{"formula": "Ag₃Rh(PO₄)₂", "sg": "C2/m", "xc": "DFT-r2SCAN", "mean atoms-in-molecules (AIM) basin volume for Ag [Å^3]": 17.6, "mean atoms-in-molecules (AIM) basin volume for Rh [Å^3]": 11.8, "mean atoms-in-molecules (AIM) basin volume for P [Å^3]": 2.8, "mean atoms-in-molecules (AIM) basin volume for O [Å^3]": 12.0}
{"formula": "Tm5Sb3", "sg": "P63/mcm", "xc": "r2SCAN+rVV10", "mean atoms-in-molecules (AIM) basin volume for Tm [Å^3]": 19.5, "mean atoms-in-molecules (AIM) basin volume for Sb [Å^3]": 35.9}
{"formula": "hauerite (MnS2)", "sg": "Pa-3", "xc": "DFT-r2SCAN", "mean atoms-in-molecules (AIM) basin volume for Mn [Å^3]": 11.6, "mean atoms-in-molecules (AIM) basin volume for S [Å^3]": 22.0}
{"formula": "Ba₄IrAuI₂", "sg": "P2/m", "xc": "r2SCAN+rVV10", "mean atoms-in-molecules (AIM) basin volume for Ba [Å^3]": 30.0, "mean atoms-in-molecules (AIM) basin volume for Ir [Å^3]": 41.4, "mean atoms-in-molecules (AIM) basin volume for Au [Å^3]": 42.8, "mean atoms-in-molecules (AIM) basin volume for I [Å^3]": 52.3}
{"formula": "Mg₃InGa₂", "sg": "P4/mmm", "xc": "DFT-r2SCAN", "mean atoms-in-molecules (AIM) basin volume for Mg [Å^3]": 7.2, "mean atoms-in-molecules (AIM) basin volume for In [Å^3]": 34.5, "mean atoms-in-molecules (AIM) basin volume for Ga [Å^3]": 31.8}
{"formula": "Ca₃Mg₉Zn₂", "sg": "Immm", "xc": "DFT-r2SCAN", "mean atoms-in-molecules (AIM) basin volume for Ca [Å^3]": 16.9, "mean atoms-in-molecules (AIM) basin volume for Mg [Å^3]": 23.3, "mean atoms-in-molecules (AIM) basin volume for Zn [Å^3]": 45.1}
{"formula": "CaY₂In₂", "sg": "P4/mbm", "xc": "DFT-r2SCAN", "mean atoms-in-molecules (AIM) basin volume for Ca [Å^3]": 18.3, "mean atoms-in-molecules (AIM) basin volume for Y [Å^3]": 21.3, "mean atoms-in-molecules (AIM) basin volume for In [Å^3]": 43.1}
{"formula": "Mg₃Ir₂PtIn₃", "sg": "P6̄2m", "xc": "DFT-r2SCAN", "mean atoms-in-molecules (AIM) basin volume for Mg [Å^3]": 5.7, "mean atoms-in-molecules (AIM) basin volume for Ir [Å^3]": 26.5, "mean atoms-in-molecules (AIM) basin volume for Pt [Å^3]": 30.4, "mean atoms-in-molecules (AIM) basin volume for In [Å^3]": 19.5}
{"formula": "BaAlGe", "sg": "P6₃/mmc", "xc": "DFT-r2SCAN", "mean atoms-in-molecules (AIM) basin volume for Ba [Å^3]": 29.7, "mean atoms-in-molecules (AIM) basin volume for Al [Å^3]": 16.9, "mean atoms-in-molecules (AIM) basin volume for Ge [Å^3]": 38.8}
{"formula": "LaPdZn₂In", "sg": "Imm2", "xc": "DFT-r2SCAN", "mean atoms-in-molecules (AIM) basin volume for La [Å^3]": 23.1, "mean atoms-in-molecules (AIM) basin volume for Pd [Å^3]": 23.5, "mean atoms-in-molecules (AIM) basin volume for Zn [Å^3]": 18.3, "mean atoms-in-molecules (AIM) basin volume for In [Å^3]": 22.3}
{"formula": "Sc₃RhIn₃Si₂", "sg": "P6̄2m", "xc": "DFT-r2SCAN", "mean atoms-in-molecules (AIM) basin volume for Sc [Å^3]": 12.2, "mean atoms-in-molecules (AIM) basin volume for Rh [Å^3]": 22.5, "mean atoms-in-molecules (AIM) basin volume for In [Å^3]": 20.9, "mean atoms-in-molecules (AIM) basin volume for Si [Å^3]": 26.1}
{"formula": "WCr₄Ru", "sg": "F4̄3m", "xc": "DFT-r2SCAN", "mean atoms-in-molecules (AIM) basin volume for W [Å^3]": 16.2, "mean atoms-in-molecules (AIM) basin volume for Cr [Å^3]": 10.5, "mean atoms-in-molecules (AIM) basin volume for Ru [Å^3]": 16.8}